{"compound": "CuSn3O4", "system": "sheet, +6% uniaxial strain in its plane, at right angles to a shortest lattice vector", "method": "PBEsol+D3", "remark": "doubtful", "work function φ [eV]": 4.66}
{"compound": "Al1 In1 N3 Y1", "space_group": "#107", "system": "at 7.5 GPa", "method": "PET-OMAD-S (machine-learned potential)", "mean atomic volume [Å³ per atom]": 11.5}
{"compound": "Bi2 Ge1 Se2 Te2", "system": "sheet", "method": "PBE", "remark": "doubtful", "E_vac − E_VBM [eV]": 5.90}
{"compound": "Cu3Au-type Ni3Mn", "method": "PBEsol", "density of states N(E) averaged over approximately EF ± 0.2 eV [states/eV per atom]": 1.125, "spin polarisation in the vicinity of the Fermi level [%]": 13.79, "G_VRH [GPa]": 109.2, "modulus of elasticity (Hill average) [GPa]": 278.4, "C11 [GPa]": 296.5, "C12 [GPa]": 161.6}